Calculated properties

## O1 Ti6 Tl2 (space group #225)
SevenNet-0 (machine-learned potential) results
formation energy: -0.6 eV/atom

## C4 N5 Se3 (space group #2)
r2SCAN+D3(BJ) results
formation energy: 0.5 eV/atom

## Ge1 Mg1 Rb2 S4 (space group #121)
PBEsol+D3 results
formation energy: -1.2 eV/atom

## Sr3Bi2 (space group R-3c)
HSE06 hybrid DFT results
remark: doubtful: it includes the strain energy of another functional's geometry
formation energy: -1.0 eV/atom

## Ag1 Ga1 Mn2 Se4 (space group #121)
r2SCAN meta-GGA results
remark: not the ground state
formation energy: -0.7 eV/atom

## Mo2 S1 Te3 (space group #164), P3m1 atomic arrangement with 14% mixed pairs
DFT-LDA results
formation energy: -0.4 eV/atom

## Cs2 Cu1 F6 Rh1 (space group #225)
WC results
formation energy: -2.2 eV/atom

## Ag1 C4 P3 (space group #46)
HSE06+D3(BJ) results
remark: doubtful: it includes the strain energy of another functional's geometry
formation energy: 1.1 eV/atom

## Ba4Cu2Au (space group P1), P1 order
HSE06 hybrid DFT results
remark: doubtful: it includes the strain energy of another functional's geometry
formation energy: -0.2 eV/atom

## Co7 Ir5 (space group #156)
MACE-MPA-0 (machine-learned potential) results
remark: not the ground state
formation energy: 0.0 eV/atom

## K2 S2 Zn1 (space group #72)
r2SCAN meta-GGA results
formation energy: -1.3 eV/atom

## CoNi2Ge4 (space group C2/m)
r2SCAN meta-GGA results
formation energy: -0.1 eV/atom

## Ir1 Pb4 Rh1 (space group #123)
RPA@r2SCAN results
formation energy: 0.0 eV/atom

## Mg5 Y1 (space group #123)
GGA-PBEsol results
formation energy: 0.0 eV/atom

## Cu3 Mo3 Rh2 (space group #155)
HSE06 hybrid DFT results
formation energy: 0.2 eV/atom

## Pd5PbSb (space group P4/mmm)
MS2 results
formation energy: -0.4 eV/atom

## Al1 Nb1 Ni4 (space group #216)
PET-OMat-S (machine-learned potential) results
formation energy: -0.3 eV/atom

## O1 Si2 Ti3 (space group #12)
r2SCAN meta-GGA results
formation energy: -1.1 eV/atom

## Ge2 Se3 Sn2 Te1 (space group #38)
DFT-LDA results
remark: doubtful: it includes the strain energy of another functional's geometry
formation energy: -0.2 eV/atom

## Zr6InBi (space group Pm-3)
HSE06 hybrid DFT results
remark: doubtful: it includes the strain energy of another functional's geometry
formation energy: -0.3 eV/atom

## La2Rh3Cd (space group R-3m)
r2SCAN meta-GGA results
formation energy: -0.6 eV/atom

## Ge2 Ni1 Ti2 (space group #12)
SevenNet-l3i5 (machine-learned potential) results
formation energy: -0.7 eV/atom

## As4 In2 Mg1 Sn1 (space group #1)
AM05 results
remark: doubtful: it includes the strain energy of another functional's geometry
formation energy: -0.2 eV/atom

## Cu2CdGeS3Te (space group Cm)
MACE-MPA-0 (machine-learned potential) results
formation energy: -0.3 eV/atom

## C2 Hf2 N1 V1 (space group #44)
r2SCAN meta-GGA results
formation energy: -1.1 eV/atom

## CsHfI3 (space group P63/mmc)
GGA-PBEsol results
formation energy: -1.2 eV/atom

## Mg2Sc2Nb (space group I4/mmm)
revTPSS results
remark: doubtful: it includes the strain energy of another functional's geometry
formation energy: 0.0 eV/atom

## Föppl-structure LiO, P63/mmc symmetry prior to optimization
RPA@r2SCAN results
formation energy: -1.6 eV/atom
experiment: formation enthalpy -636 kJ/mol for Li2O2 (298 K)

## B1 Ga1 K2 Se4 (space group #40)
HSE06 hybrid DFT results
remark: doubtful: it includes the strain energy of another functional's geometry
formation energy: -0.8 eV/atom

## Cu2MnCl4 (space group I-4)
SCAN results
remark: doubtful: it includes the strain energy of another functional's geometry
formation energy: -0.9 eV/atom

## Bi1 Se2 (space group #166)
r2SCAN+D3(BJ) results
formation energy: -0.2 eV/atom

## In2CN2O2 (space group P63/mmc)
r2SCAN meta-GGA results
formation energy: -0.9 eV/atom